formula  case  method  remark  result
otherwise H-terminated Si(001)-(2×1)  reaction SnH4(g) → SnH3* + H* (dissociative adsorption) at neighbouring atoms of two dimers in one row (bare Si and bare Si), 2.36 nm² supercell  HSE06-D3(BJ)//r2SCAN+rVV10  not checked against measurements  energy of adsorption before reaction, with negative values for bound states -0.62 eV; reaction energy relative to the separated reactants -2.95 eV
hydroxylated α-cristobalite SiO₂(101) with 4.9 single silanols per nm²  reaction O-H* + SiPh(OMe)3 → O-SiPh(OMe)2* + MeOH (first ligand exchange), 1.63 nm² supercell  RPBE//r2SCAN+rVV10  not checked against measurements  energy of adsorption before reaction, with negative values for bound states 0.05 eV; reaction energy with both reactants and products at infinite separation -0.09 eV; reaction energy at the most stable site found, from separated reactants to separated products -0.17 eV; energy of reaction from isolated reactants to adsorbed products, before any product desorbs -0.13 eV; energy of desorption of the gaseous product 0.04 eV